First-principles data

| Formula | Symmetry | System | Theory | Remark | Result |
|---|---|---|---|---|---|
| V8W | #139 | - | MACE-MPA-0 (machine-learned potential) | - | lowest zone-center optical phonon frequency (negative if imaginary) 122.0 cm^-1 |
| Pd4AuIn3 | #123 | neutral vacant indium site (Va(In)) (site 3 of 3), 32-atom cell, from the pure elements | mBEEF | doubtful: it includes the strain energy of another functional's geometry | formation energy 1.2 eV |
| TiAuAl | - | (11-20) film, about 9 Å thick | r²SCAN | - | calculated bandgap 0.0 eV |
| Y2CoIn8 | #65 | lutetium substituting for yttrium (Lu(Y)), 1 in 6 | AM05 | - | average DOS within approximately ±0.4 eV of the Fermi level 0.420 states/eV per atom |
| La3CdAlS7 | #173 | neutral cadmium on the lanthanum site (Cd(La)), 24-atom cell, from the pure elements | r²SCAN | - | formation energy 6.7 eV |
| WRu3(100) surface | #139 | 5.7 Å film | HSE12 | doubtful | average DOS within approximately ±0.2 eV of the Fermi level 0.743 states/eV per atom |
| Ti2TaRu6Al3 | P-3m1 | neutral Ti vacancy, 36-atom cell, from the pure elements | vdW-DF-cx | doubtful: it includes the strain energy of another functional's geometry | formation energy 5.2 eV |
| LuCoH3 | #63 | neutral vacant hydrogen site (Va(H)) (4-fold site), 30-atom cell | GGA-PBEsol | - | average DOS within approximately ±0.4 eV of the Fermi level 0.256 states/eV per atom |
| TlNbOF4(100) surface | #5 | 13.9 Å film | HLE16 | - | electron affinity χ 6.5 eV |
| Hf12NiPd11Ga12 | #143 | - | HISS | - | average DOS within approximately ±0.4 eV of the Fermi level 0.229 states/eV per atom |
| BaLaNiBiO6 | #8 | neutral vacant oxygen site (Va(O)) (site 3 of 4), 30-atom cell | HISS | - | calculated largest eigenvalue gap in the neighborhood of the Fermi level 1.589 eV; calculated energy gap between occupied and unoccupied states 1.589 eV; maximum site-projected spin moment 1.740 Bohr magnetons |
| Ru6Pt | #12 | neutral hydrogen in an interstitial position (H(i)), 35-atom cell, Ru-rich | PET-MAD-S 1.6 (machine-learned potential) | - | formation energy 0.4 eV |
| PdGeS3 | - | sheet | MGGAC | doubtful: this method may have relaxed the cell to another structure than the given one | electron affinity χ 4.7 eV |
| CmCl3(10-10) surface | #176 | 6.4 Å film | PBEsol+U | - | net magnetic moment μ 1.8 μB/atom |
| Ta2Nb(100) surface | #139 | 9.8 Å film | HSE | - | calculated bandgap 0.0 eV |
| ordered Rb0.5K0.5C | #62 | - | r2SCAN+D3(BJ)-ATM | - | ΔHf 0.1 eV atom⁻¹ |